DFT results

formula, space group, case, functional, result
Pt3S2Se4, Cm, "+2% uniaxial strain along [001], other dimensions held", DFT-LDA, ⟨d_NN⟩ 2.445 Å; minimum first-shell distance around S 2.403 Å; longest S bond length in the first coordination shell 2.415 Å
SnMgO₂, -, "2D sheet, cell parameters taken from SnCdO₂", GGA-PBE, ⟨d_NN⟩ 2.152 Å; separation of the outermost nuclei along the surface normal 1.274 Å; average of the 4 shortest interatomic distances from the Mg site 2.098 Å
ScAl₂N₃, No. 156, "(0001) in-plane biaxial strain of +2%, no out-of-plane cell relaxation", GGA-PBEsol, ⟨d_NN⟩ 1.942 Å; minimum first-shell distance around N 1.906 Å; longest N bond length in the first coordination shell 2.144 Å
GeSi₄C₅, No. 82, cell parameters taken from SnSi₄C₅, GGA-PBEsol, ⟨d_NN⟩ 1.930 Å; average of the 4 shortest interatomic distances from the Ge site 2.011 Å
germanium selenide, -, 2D sheet, GGA-PBEsol, ⟨d_NN⟩ 2.504 Å; separation of the outermost nuclei along the surface normal 2.646 Å; length of lattice vector a 3.942 Å; b-axis length 4.056 Å; average of the 3 shortest interatomic distances from the Se site 2.615 Å
silver aluminate, No. 123, cell parameters taken from AgGaO₂, r²SCAN+D3(BJ), ⟨d_NN⟩ 2.054 Å; average of the 4 shortest interatomic distances from the Al site 1.875 Å
Co3NiSi8, R-3m, "+1% uniaxial strain along [11-20], other dimensions held", GGA-PBE, ⟨d_NN⟩ 2.307 Å; minimum first-shell distance around Ni 2.341 Å; longest Ni bond length in the first coordination shell 2.389 Å
Ge₅Si, No. 44, "(001) in-plane biaxial strain of +1%, no out-of-plane cell relaxation", GGA-PBEsol, ⟨d_NN⟩ 2.441 Å; minimum first-shell distance around Ge 2.422 Å; longest Ge bond length in the first coordination shell 2.479 Å
Mg₂Sn₃S₄Se, No. 44, cell parameters taken from Mg₂Pb₃S₄Se, GGA-PBEsol, ⟨d_NN⟩ 2.728 Å; average of the 6 shortest interatomic distances from the Sn site 2.912 Å
ScAl3N4, C2/m, on the lattice of GaAl3N4, GGA-PBEsol, ⟨d_NN⟩ 1.874 Å; average of the 3 shortest interatomic distances from the Sc site 2.006 Å
TiNb₂CN₂, No. 156, "+2.4% uniaxial deformation along [112̄0], cell otherwise fixed", r²SCAN, ⟨d_NN⟩ 2.178 Å; minimum first-shell distance around Nb 2.195 Å; longest Nb bond length in the first coordination shell 2.258 Å
MnZn3, P63/mmc, "+2% uniaxial strain along [1-100], other dimensions held", GGA-PBEsol, ⟨d_NN⟩ 2.632 Å; minimum first-shell distance around Mn 2.628 Å; longest Mn bond length in the first coordination shell 2.726 Å